Computed values

crystal  symmetry  case  functional  remark  result
gas-phase electron-impact dissociative ionization e + VO(NH₂) → VO⁺ + NH₂ + 2e  -  -  CCSD(T)//ωB97X-D3(BJ)  not checked against measurements; some of this molecule's thresholds have a large triples correction  thermodynamic threshold (T = 0 K) 10.68 eV
O vacancy in the vicinity of the a-InGa₃Zn₂O₈/a-HfO₂ interface  -  d = 2.5 Å from interface 1 into a-InGa₃Zn₂O₈, first shell 2 Ga / 1 In, EF = EV (a-InGa₃Zn₂O₈), μ ref. O₂ molecule  HSE06  one site in one model; not converged with the cell's size; not checked against measurements  E_form(q = +1) 0.78 eV
NiLuC₂  Amm2, no. 38  crystal structure from r²SCAN, cell edges a, b, c in order of increasing length  HSE06 + Boltzmann transport with a constant relaxation time  the same calculation in r2SCAN missed its lab check on Hall coefficients for a constant mean free path; the lattice has imaginary phonons at 295 K in one or more functionals; a component's sign depends on the scattering that is assumed; so anisotropic that a polycrystal's value can lie far from the mean  ordinary Hall coefficient for B ∥ a and ωcτ ≪ 1 at 295 K (RH < 0 for electrons) 47.1 ×10⁻¹⁰ m³/C; ordinary low-field Hall coefficient RH for B ∥ b at 295 K (negative for electrons) -0.907 ×10⁻¹⁰ m³/C; ordinary Hall resistivity per unit field ρH/B at 295 K for weak B along c (negative for electron-like conduction) 0.068 ×10⁻¹⁰ m³/C; ordinary ⟨RH⟩ (295 K, B → 0, orientation average) 15.4 ×10⁻¹⁰ m³/C
polar o-Hf₀.₅Zr₀.₅O₂ with 6.25% of the cations replaced by Gd and 1.56% of the O sites left vacant as compensation  -  (111) film, in-plane biaxial strain -3%, a single quasi-random Hf₁₅Zr₁₅Gd₂O₆₃ configuration  r2SCAN+rVV10  not checked against measurements  lattice parameter a 5.194 Å; unit-cell dimension along the b axis 5.013 Å; c-axis lattice parameter 5.064 Å
elemental tantalum  Im3̄m, no. 229  [001] step on the (110) surface, 1 ML high, unreconstructed  LDA on rescaled PBEsol geometries  the same calculation in r2SCAN+rVV10 missed its lab check  step formation energy β per unit length extrapolated to infinite terrace width from 4.6–13.9 Å wide terraces 153.6 meV/Å
the reaction RuO(Me-amd)* → RuO* + Me-amd* on Ru(10-15)  -  Me-amd: N,N'-dimethylacetamidinate  RPBE//rev-vdW-DF2  the barrier may be too low, as DFT didn't follow the whole path  forward activation barrier from the adsorbed reactant 0.76 eV
Ir₃Ge₇  Im3̄m, no. 229  geometry optimized at the r²SCAN level  r2SCAN + spin-orbit coupling + Boltzmann transport with a constant relaxation time  the same calculation in r2SCAN missed its lab check on Hall coefficients for a constant mean free path  low-field Hall coefficient R0 at T = 295 K 52.4 ×10⁻¹⁰ m³/C
the gas-phase reaction Nb((CH3)3CN)(N(CH3)2)3 → Nb((CH3)3CN)(CH3NCH2)(N(CH3)2) + HN(CH3)2  -  -  RPBE//PBE0-D3(BJ)  the same calculation in ωB97M-V missed its lab check on main-group barriers; the saddle lies below the separated products  one-step enthalpy of activation, 298 K 136.0 kJ/mol
initially bare Mo(100), after adsorbing 2.5 S per nm²  -  0.79 nm² cell  rev-vdW-DF2//r2SCAN+rVV10  r2SCAN+rVV10 missed its lab check on level shifts; r2SCAN+rVV10's magnetism here may be an artefact  vacuum level relative to the Fermi level 4.29 eV; work function change relative to the unmodified surface -0.07 eV
amorphous Ta₂O₅ with 4.7 OH per 100 Å² of surface  -  bis(ethylcyclopentadienyl)ruthenium adsorbed on a full inhibitor layer of butylphosphonic acid (bound by BuPO3H2 + OH* → PC4H10O3* + H2O; 4.7 per nm²), less one molecule per cell,, A = 1.27 nm² per cell  transition-state theory on HSE06-D3(BJ)//r2SCAN+rVV10  not checked against measurements; one patch of a glass that a learned potential made; the reference layer relaxed to a lower form; the slab has a lower form; with estimated vibrations  molecular desorption activation energy from the local Arrhenius slope at 250 °C 0.67 eV; decadic logarithm of the molecular desorption rate constant in s⁻¹ at 150 °C 10.2; decadic logarithm of the molecular desorption rate constant in s⁻¹ at 250 °C 11.8; decadic logarithm of the molecular desorption rate constant in s⁻¹ at 350 °C 12.8
gas-phase dissociative ionization e⁻ + GaMe(PH3) → Ga(PH3)⁺ + CH3 + 2 e⁻  -  -  ωB97M-V//ωB97X-D3(BJ)  not checked against measurements  thermodynamic threshold (T = 0 K) 7.92 eV
gas-phase ligand exchange SiH3N(CH3)2 + AlH3 → SiH4 + AlH2(N(CH3)2)  -  -  transition-state theory with Eckart tunneling on CCSD(T)//ωB97X-D3(BJ)  not checked against measurements; overstated, as the saddle lies below the reactants  log₁₀ of the second-order rate constant (cm³ molecule⁻¹ s⁻¹) in the infinite-pressure limit at 100 °C -9.5; log₁₀ of the second-order rate constant (cm³ molecule⁻¹ s⁻¹) in the infinite-pressure limit at 200 °C -10.1; log₁₀ of the second-order rate constant (cm³ molecule⁻¹ s⁻¹) in the infinite-pressure limit at 300 °C -10.8; log₁₀ of the second-order rate constant (cm³ molecule⁻¹ s⁻¹) in the infinite-pressure limit at 400 °C -11.2
3-atom Rh nanocluster on the clean (101̄0) face of wurtzite-type ZnO  -  unreacted with the surface  r2SCAN+rVV10  this method missed its lab check  energy of the heaped or upright form less the flat-lying form 1.09 eV
α-cristobalite SiO2(101) with 4.9 single silanols per nm²  -  gain peak (mostly the O-H stretch of hydrogen-bonded OH bonded to Si) in the infrared difference spectrum (after less before, reacting groups only, field normal to the surface, 20 cm-1 line width) of the step O-H* + SiMe2(NMe2)2 → O-SiMe2(NMe2)* + HNMe2, 1.6 nm² cell  r2SCAN+rVV10  such values missed their lab check in r2SCAN+rVV10; the product may have lower forms  harmonic wavenumber 2454 1/cm
Ag_5 cluster on the clean W-terminated WC(0001) surface  -  minimum-energy configuration found, non-reacted with the surface  r2SCAN+rVV10  this method missed its lab check; a larger cell may hold a lower, longer shape  binding energy of one atom to the rest of the adsorbed cluster, relative to an isolated adatom (positive if bound) 0.12 eV
Si(110), with one H on each top Si atom  -  surface Si atom (bonded to 2 Si, and to 2 F of the adsorbate; 1.1 Å above the adsorbate-free surface's top heavy atom) beside reacted F2 (split into 2 × F (on Si)), coverage 0.80 per nm²  r2SCAN+rVV10  other products may be lower  r(Si-Si) 2.37 Å; Si–F bond length to the adsorbate 1.60 Å
scandium trialuminide  Pm3̄m, no. 221  unsupported Ø 0.92 nm nanowire with [100] axial orientation, made, longitudinal transport at 300 K, one 16-atom Al₁₂Sc₄ unit per period  RPBE on rescaled r2SCAN geometries  not checked against measurements; very sensitive to the Fermi level  ballistic conductance for a Fermi level shift of -0.2 eV 4.20 G₀; ballistic conductance for a Fermi level shift of -0.1 eV 5.67 G₀; ballistic conductance for a Fermi level shift of +0.1 eV 3.82 G₀; ballistic conductance for a Fermi level shift of +0.2 eV 5.52 G₀
CCHCHC adsorbed on C54-TiSi₂(111) with Si termination  -  -  RPBE//rev-vdW-DF2  the same calculation in rev-vdW-DF2 missed its lab check; the surface itself rearranges  formation energy with CH₄(g) and H₂(g) as reference states 6.57 eV
slab model of the orthorhombic Pca21 HfO₂ (100) surface (free-standing, 4 cation layers)  -  polar axis along c, 2 H₂O adsorbed on each surface per 25 Å² cell  PBEsol on r2SCAN+rVV10 geometries  not checked against measurements  total energy referenced to the bulk monoclinic (P21/c) crystal and isolated H₂O molecules at T = 0 K 17.0 meV per cation; bulk energy difference ΔE, parent phase minus monoclinic (P21/c) phase 60.0 meV per cation
interstitial F in amorphous InGaZnO4 of low density (5.53 g/cm³)  -  at a site where it rests at charge -1 as a fluoride ion, with F bonded to Zn at 1.96 Å, Zn at 2.09 Å, Zn at 2.18 Å, Fermi level at the conduction band minimum, against ½F2  DD-PBE0  a learned potential made the glass; not checked against measurements; one site in one model; includes a lasting rearrangement of the glass  E_form, charge state -1 -4.17 eV
gaseous VF3  -  name: vanadium trifluoride  ωB97M-V//ωB97X-D3(BJ)  -  E(cation, optimized) − E(cation, neutral geometry) -0.49 eV; anion energy change on optimisation from the neutral molecule's geometry -0.49 eV
OH-terminated anatase TiO₂(001) (4.7 terminal OH nm⁻²)  -  N atom (in C4H12N2Ti; bonded to 2 C and Ti, and to Ti of the surface) of the adsorbed product of the step O-H* + O-Ti(NMe2)3* → (O)2Ti(NMe2)2* + HNMe2 (earlier: Ti(NMe2)4 binds at O-H and loses NMe2 as HNMe2), areal coverage of 0.78 per square nanometer  r2SCAN+rVV10  the real surface's full reconstruction is left out; the product may have lower forms  d_min(N–C) 1.46 Å; largest bonded N–C distance 1.47 Å; interatomic distance between bonded N and Ti atoms 2.03 Å; N–Ti bond length to the surface 2.15 Å; vertical offset Δz from the highest non-H atom of the pre-adsorption surface 0.6 Å
antiparallel bilayer of SnS2 on GaS sliding from AbbA BaC to AbbA CbA stacking  -  stacking order: bottom → top, anions: uppercase, in-plane lattices: strained to match  r2SCAN+rVV10  not checked against measurements  sliding barrier (out of AbbA BaC stacking) 14.69 meV per unit cell; sliding barrier per area (out of AbbA BaC stacking) 1.300 meV/Å²; sliding barrier (out of AbbA CbA stacking) 13.56 meV per unit cell
the gas-phase dissociative electron attachment e⁻ + ReMe4 → ReMe3⁻ + CH3  -  -  PBE0-D3(BJ)//ωB97X-D3(BJ)  not checked against measurements  thermodynamic threshold (T = 0 K) 2.29 eV
hydroxyl-covered (0001) face of alpha-Al₂O₃ bearing 15.3 bridged OH groups per square nanometre  -  Si atom (bonded to 3 Cl and Si, and to O of the surface) of intact adsorbed Si2Cl6, areal coverage of 0.73 per square nanometer  PBEsol ΔSCF on r2SCAN+rVV10 geometries  its lab check passed, but had no case like this; partly dissociated, with a bond stretched by over 18%; a bond of the surface opens  Si 2p3/2 core-electron binding energy (CEBE) from the adsorbate-free substrate's vacuum level on a scale anchored to one measured line 106.11 eV
gaseous SiH3SiH  -  name: silylsilylene  ωB97X-D3(BJ)  -  Hirshfeld charge of the silicon centre 0.15 e; Hirshfeld partial charge on the terminal hydrogen bound to the central silicon -0.09 e; Hirshfeld partial charge on the silyl ligand -0.06 e
gaseous TaF2⁻  -  anion of: tantalum difluoride  ωB97M-V//ωB97X-D3(BJ)  a ground state's spin is unsure  spin degeneracy of the electronic ground state 3
C-doped SiGe (F-43m, 3.7×10²⁰ cm⁻³, 1.56% of Si sites substituted)  -  ordered-alloy model without spin-orbit coupling, periodic arrangement of neutral dopant atoms, undoped bulk r2SCAN cell dimensions  TASK on r2SCAN geometries  not checked against measurements  number of free carriers per dopant atom in the host bands 0.00
glassy AlF₃  -  reaction Al* + F* + HCOOH(g) → Al(HCOO)* + HF(g) at a top Al atom (originally bonded to 5 F), surface area of 1.39 nm² per cell  r2SCAN+rVV10  not checked against measurements; one site of one small amorphous model  ΔE_uptake of the ligand -0.40 eV
•O≡Hf3 center near the interface of a-HfO₂ with single-layer WS₂  -  1.4 Å into the amorphous HfO2 from interface 2, total charge 0, reaction: O-H + H′2 → O-H′ + HH′  RPBE  one path at one site in one model; not checked against measurements  ΔE_rxn 0.00 eV
PH₃ on clean GaAs(110)  -  intact molecule, surface coverage 0.74 nm^-2  rev-vdW-DF2//r2SCAN+rVV10  the same calculation in r2SCAN+rVV10 missed its lab check  adsorbate binding energy Eb (more negative = stronger binding) -0.66 eV
Co(CO)₂(NO)(ads) → Co(CO)(NO)(ads) + CO(ads) on CoSi₂(111) with Si termination  -  -  harmonic transition-state theory on optB88-vdW//rev-vdW-DF2  the same calculation in rev-vdW-DF2 missed its lab check on barriers; no saddle, as the path falls straight to the products; a reactant or product has no intact minimum  log10 kb (s⁻¹ per site, unit coverages) at 300 °C 5.6